First-principles data

Q: What does DFT (r2SCAN) give for ordered Sn0.125Ge0.75Si0.125 (No. 160)?
A: The frequency of the lowest Γ-point optical mode (negative values denote imaginary frequencies) is 50.86 1/cm.

Task: estimate the mBEEF result for LaCo2SiGe (I4mm).
Answer: N(E) within ~0.2 eV of E_F 0.537 states/eV per atom

Task: estimate the DFT (r2SCAN) result for NaPCO (R-3).
Answer: density 2.136 g/cc, average distance from each atom to its closest neighbor 1.779 angstrom, unit-cell edge length a 14.72 angstrom, lattice constant c 6.113 angstrom and mean distance between the phosphorus site and the 2 closest atoms 1.657 angstrom

Task: estimate the DFT (PBEsol) result for CaLaAu2 (No. 225).
Answer: λ_e-ph 0.499 and electron mean free path (EMFP) at 300 K 5.305 nm

Q: What does DFT-LDA give for frankdicksonite (BaF2) (under biaxial strain of -2% in the (001) plane)?
A: The computed band-gap energy is 6.6 eV.
When unstrained BaF2 (Fm-3m) is measured, the band gap is 10.6 eV.

Task: estimate the DFT (PBEsol) result for Mo3Al (No. 71).
Answer: atomic volume 15 Å³/atom

Task: estimate the AM05 result for ReAlPb (No. 129).
Answer: N(E) within ~0.2 eV of E_F 0.627 states/eV per atom

Q: What does DFT (PBEsol) give for SrAu2O2 (I41/amd)?
A: The atomic volume is 17 Å³/atom.

Task: estimate the hybrid DFT (HSE06) result for ordered PbZn2S2.5Se0.5 (No. 160) (remark: without LO-TO splitting).
Answer: highest Γ-point phonon frequency 326 1/cm

Q: What does DFT (PBEsol) give for rock-salt ZrN (uniaxial strain ε = +3% along [111])?
A: The electrical resistivity at 300 K is 12 μΩ cm.
As measured, unstrained ZrN (fcc, Fm-3m) has a resistivity of 21 μΩ cm.

Q: What does r²SCAN+rVV10+SOC give for Cs2ThCl4IBr (No. 8)?
A: The computed direct band gap is 4.106 eV.

Task: estimate the DFT (PBEsol) result for TaNbCu3Al3 (No. 99) (remark: without LO-TO splitting).
Answer: highest Γ-point phonon frequency 347 1/cm

Q: What does HSE06+D3(BJ) give for Ga2Te2S3 (C2/m)?
A: The ΔE_f is -0.4 eV per atom.

Task: estimate the r²SCAN+rVV10 result for MgZnSi (No. 216) (same cell size and shape as MgZnGa).
Answer: N(E) within ~0.2 eV of E_F 0.151 states/eV per atom and Fermi-surface average of v_F 7.513 10⁵ m/s

Task: estimate the optPBE-vdW result for SrO3 (No. 41).
Answer: computed band-gap energy 2.2 eV

Q: What does WC give for L12 TaRh3 (No. 221) ([110]–[001] shear strain: +4.5%)?
A: The N(E) within ~0.2 eV of E_F is 0.537 states/eV per atom and the Fermi-surface average of v_F is 5.242 10⁵ m/s.

Q: What does hybrid DFT (HSE06) give for CaPtMnSi2 (No. 119)?
A: The ΔE_f is -0.7 eV per atom.

Task: estimate the GLLB-SC result for ordered Zn0.5Cd0.25Hg0.25S0.75Se0.25 (No. 6) ((001) biaxial strain, ε_∥ = +2.4%, ε_⊥ = 0).
Answer: computed band-gap energy 1.3 eV

Task: estimate the BLYP result for Pd2B (Pnnm).
Answer: ΔE_f -0.2 eV per atom

Q: What does EAM (force field) give for Ta5Mo (Cmmm) (remark: without LO-TO splitting)?
A: The highest Γ-point phonon frequency is 194 1/cm.

Q: What does PET-OMat-S (machine-learned potential) give for Ru2Ni (No. 139)?
A: The frequency of the lowest Γ-point optical mode (negative values denote imaginary frequencies) is 167.0 1/cm.

Task: estimate the DFT (r2SCAN) result for BeSiP2 (Pna21).
Answer: ΔE_f -0.4 eV per atom

Task: estimate the hybrid DFT (HSE06) result for SrCa2Si (No. 123).
Answer: computed band-gap energy 0.0 eV

Q: What does hybrid DFT (HSE06) give for LaAu3B (No. 221)?
A: The ΔE_f is -0.3 eV per atom.

Q: What does DFT (r2SCAN) give for HfNbN2 (No. 187) (superlattice, 1/1 stacking)?
A: The electrical resistivity at 300 K is 35 μΩ cm.

Q: What does DFT (PBEsol) give for Rh3Al2In (P4/mmm)?
A: The C33 is 273.0 GPa, the C44 is 100.6 GPa, the isotropically averaged Drude plasma energy is 4.968 eV, the in-plane Drude plasma frequency is 4.779 eV, the c-axis Drude plasma frequency is 5.325 eV and the direction-averaged ρλ is 15.19 10⁻¹⁶ Ω m².

Task: estimate the DFT (PBEsol) result for SrZnOTe (No. 186) (under biaxial strain of -1.5% in the (10-10) plane).
Answer: atomic volume 22 Å³/atom

Task: estimate the DFT (r2SCAN) result for NbW2Au3 (No. 123) (same cell size and shape as NbW2Ir3).
Answer: N(E) within ~0.2 eV of E_F 0.876 states/eV per atom, isotropically averaged Drude plasma energy 6.534 eV, in-plane Drude plasma frequency 7.180 eV, direction-averaged ρλ 6.665 10⁻¹⁶ Ω m² and in-plane ρ_0 × λ (⊥ c) 5.164 10⁻¹⁶ Ω m²

Task: estimate the DFT (PBEsol) result for SrGa2Te4 (No. 66).
Answer: ΔE_f -0.7 eV per atom

Task: estimate the PET-OMAD-S (machine-learned potential) result for ZrTiCu (No. 74) (remark: without LO-TO splitting).
Answer: highest Γ-point phonon frequency 280 1/cm

Q: What does MS-PBEl give for Be5NbO6 (No. 12) (remark: doubtful: a missing or small moment may come from starting with too little spin, or none)?
A: The computed band-gap energy is 0.0 eV.

Q: What does DFT (PBEsol) give for ordered Hf0.5Zr0.5Sb0.5P0.5 (No. 160) (remark: without LO-TO splitting)?
A: The highest Γ-point phonon frequency is 385 1/cm.